Simulation summary

The point defect V_Zn^{0} (site 5 of 6) in MgZn6Te7 (magnesium zinc telluride) [No. 160] (42-atom cell, from the pure elements) was studied in PET-MAD-S 1.6+D3(BJ) (machine-learned potential), where its formation energy equals 2.5 eV.